r²SCAN+rVV10 run on Sr₂Eu₂Bi₂O (strontium europium bismuth oxide) in No. 139 finished: heat of formation = -1.75 eV/atom
r²SCAN+rVV10 run on C₁₀H₁₀N₂S₆Zn in No. 15 finished: heat of formation = -0.06 eV/atom
r2SCAN run on La-Rh-Zn compound La₄Rh₂Zn₅ in No. 10 finished: heat of formation = -0.45 eV/atom
r2SCAN run on C₃HgKN₃O₃ in No. 62 finished: heat of formation = -0.63 eV/atom